Calculated properties

[HSE06 ΔSCF on r2SCAN+rVV10 geometries] Al₂O₃(11̄02) (α phase, clean surface), N atom (bonded to 2 C, and to Al of the surface) of intact adsorbed pyridine, adsorbed at an areal density of 0.82/nm² (remark: not checked against measurements): core-level binding-energy shift of N 1s with respect to N bonded to 2 C in pyridine vapor = 1.01 eV
[r2SCAN + T-matrix] c-boron phosphide, molybdenum substitutional on boron (Mo_B), electrically neutral, paramagnetic with 1 unpaired e⁻ (remark: not checked against measurements; leaves out scattering by the defect's spin or reorientation; rough, as its electronic state depends on the k-points): lowest resonant phonon-scattering frequency, sharp or broad, from the scattering phase shifts = 3.5 THz
[rev-vdW-DF2] bare RuAl(110), ordered monolayer of the carboxylic acid C7HF5O2 (R-COOH → RCOO* + ½ H2, R = pentafluorophenyl) (remark: not checked against measurements; r2SCAN+rVV10's magnetism here may be an artefact; a small difference, which magnifies errors): differential reaction energy per molecule from 2.66 to 3.19 molecules/nm² (negative = favorable) = -2.3 eV, differential reaction energy per molecule from 3.19 to 3.99 molecules/nm² (negative = favorable) = -2.0 eV
[rev-vdW-DF2] dissociation of adsorbed MoO₂Br₂ into MoO₂Br* and Br* on Si-terminated Mo₃Si(110) bearing 3.7 N(CH₃)₂ per nm², A = 1.35 nm² (remark: this method missed its lab check on clean surfaces' barriers; the layer rearranges into a higher form than its reference, and a lower one may exist; the barrier may be too high, as the path starts above the reactants' lowest state; the search may have missed a lower arrangement of the layer): forward activation barrier from the adsorbed reactant = 0.85 eV
[r²SCAN] Si₀.₅Ge₀.₅(100)(2×1) with one H at each end of every dimer, after taking up 1.6 × 10¹⁴ HF/cm², recoil ejection of H from the surface, T = 0 K, cell area A = 1.22 nm², outward recoil ⊥ surface, outermost H bound to 1 surface Ge: hydrogen–germanium bond length to the surface before the kick = 1.54 Å, pre-kick Bader charge of the kicked H = -0.27 e
[r²SCAN] TaB2 [P6/mmm], Fe on Ta's site (remark: not checked against measurements; the ideal crystal is unstable in this method): Fe impurity formation energy, referenced to bulk Fe and bulk Ta = 1.53 eV
[r²SCAN] indium zinc oxide (amorphous, 5 In per 1 Zn), O atom (bonded to 3 In and 1 Zn; 3.45 Å from the defect) at an O vacancy (charge 0; the missing O was bonded to 2 In and 1 Zn; nearest metals Zn at 1.7 Å, In at 2.1 Å, In at 2.5 Å, Zn at 2.7 Å and In at 3.0 Å) (remark: such values missed their lab check; a learned potential made the glass; it may ionize in a larger cell): ¹⁷O quadrupole coupling C_Q (eQV_zz/h) = 5.43 MHz, η (EFG) = 0.72
[DD-PBE0 on HSE06 geometries] silicon-I, sulfur–sulfur defect pair (S_Si–S_Si), charge +1, spin 1/2, about D3d symmetry, nucleus: Si with 4 Si at 2.35 to 2.36 Å, 3.86 Å from the atom with the most spin, mean of 6 alike (remark: probably depends on the cell's size; sensitive to the k-mesh): net spin within the atom's Voronoi cell = 0.006 electrons
[HISS + one-dimensional multiphonon theory with HSE06 coupling] monoclinic hafnium oxide, barium–tantalum defect pair (Ba_Hf–Ta_Hf), total magnetization (μB): 0 for q = -1, 1 for q = -2 (remark: such values missed their lab check badly, and real capture can be far faster): electron trapping cross-section at 300 K, direct multiphonon mechanism, trap charge -1 before capture = 4.2e-16 cm²
[r2SCAN+rVV10//rev-vdW-DF2] elementary step HCOOH* → HCOO* + H* on CO-covered Mo(321) with 9.0 preadsorbed CO per nm², A = 1.11 nm² (remark: the same calculation in rev-vdW-DF2 missed its lab check on clean surfaces' barriers; the surface itself rearranges; the layer has a lower arrangement that the search missed; the search may have missed a lower arrangement of the layer): forward activation barrier from the adsorbed reactant = 0.79 eV
[HISS] Cu on Si's site near the interface of pseudomorphic Si0.75Ge0.25 on Si(001), 2.0 Å deep on the Si side of interface 1, 4 Si bonds at the site (remark: one site in one model; one charge is only metastable): Fermi level position above the Si₀.₇₅Ge₀.₂₅ VBM where the stable charge state changes between +1 and 0 = -0.08 eV, Fermi level position above the Si₀.₇₅Ge₀.₂₅ VBM where the stable charge state changes between -2 and -3 = 1.33 eV
[HSE06 on r2SCAN geometries] amorphous In-Ga-Zn oxide (In:Ga:Zn = 2:3:1), In atom (with a share of the trapped electrons; neighbours O at 2.12, 2.18, 2.21 and 2.23 Å; nearest metal Ga at 2.61 Å; 1.56 Å from the defect) at an O vacancy with one H 4.2 Å away (charge -1; as H on metal; the missing O was bonded to 2 In and 2 Ga; the metals nearest to the vacant site are In at 1.6 Å, Zn at 1.8 Å, Ga at 1.9 Å, Ga at 3.1 Å and Ga at 3.6 Å) (remark: such values missed their lab check, which had only other elements; a learned potential made the glass; it may ionize in a larger cell; metals trap two of the electrons, and in HSE06 such forms are almost never as stable as charge +1): ¹¹⁵In NMR quadrupolar coupling parameter C_Q = -211 MHz, η (EFG) = 0.84